Calculated properties

* tetragonal Au₂Ti (space group I4/mmm, no. 139): LDA D(E) averaged from about 0.2 eV below to about 0.2 eV above E_F 0.712 states/eV per atom, Fermi velocity averaged over the Fermi surface 1.614 10⁵ m/s, largest local spin magnetic moment μ_spin 0.000 μ_B
* orthorhombic ordered Hf₀.₅Ti₀.₅Ge (space group Amm2, no. 38): GGA-PBE D(E) averaged from about 0.2 eV below to about 0.2 eV above E_F 0.444 states/eV per atom, Fermi velocity averaged over the Fermi surface 4.107 10⁵ m/s
* rhombohedral Ti₂BiScO₆ (space group R3, no. 146): GGA-PBE D(E) averaged from about 0.2 eV below to about 0.2 eV above E_F 0.535 states/eV per atom
* monoclinic WZr₂HfC₄ (space group Cm, no. 8), +0.5% uniaxial strain along [001]: GGA-PBEsol D(E) averaged from about 0.2 eV below to about 0.2 eV above E_F 0.296 states/eV per atom, energy relative to the unstrained structure 0.372 meV per atom, uniaxial tensile stress (negative in compression) 2.264 GPa